Calculated properties

According to SevenNet-l3i5 (machine-learned potential), tetragonal Ni5 Ru4 (space group I4/mmm, tetragonal) has an E_f of 0.16 eV atom⁻¹.

At the DFT-LDA level, monoclinic Bi4 S4 Sn1 (space group C2/m, monoclinic) (remark: doubtful: it includes the strain energy of another functional's geometry) shows an E_f of -0.27 eV atom⁻¹.